DFT results

formula & space group & method & remark & enthalpy of mixing ΔH$_{mix}$ from the P2/m end members HfTaS$_{2}$Se$_{2}$ and HfVS$_{2}$Se$_{2}$ [meV atom⁻¹] \\
\hline
Hf$_{2}$TaVS$_{4}$Se$_{4}$ & C2/m, no. 12 & HSE06+D3(BJ) & doubtful: the cell and its end members may not have kept one structure & -60.00 \\